crystal	case	functional	net spin on all the Ag atoms [electrons]	net spin on all the O atoms [electrons]	net spin on all the Zn atoms [electrons]
B4 zinc oxide	Zn-site Ag, 0 charge state, S = 1/2, near-C3v symmetry	r²SCAN on HSE06 geometries	0.38	0.58	0.04